Calculated properties

- Al2AsP in P-4m2, neutral Al-on-As antisite, 32-atom cell: PBEsol (remark: doubtful: the moment doesn't fit the electron count, so bands are partly filled on this k-mesh) total spin moment per cell 1.704 μ_B, largest single-site spin moment (m_max) 0.216 μ_B